Simulation summary

Formula & Symmetry & Method & Surface formation energy [J/m^2] \\
\hline
orthorhombic Y$_2$CaS$_4$(201) surface & #65 & r2SCAN+rVV10 & 0.53 \\
L12 Ni$_3$Ge(111) surface & - & DFT-r2SCAN & 1.81 \\
rhombohedral OsFeMn$_2$O$_6$(10$\bar{1}$7) surface & #146 & r2SCAN+U & 1.15 \\
Ni2In-type GaPtMn(11$\bar{2}$4) surface & - & DFT-r2SCAN & 1.37 \\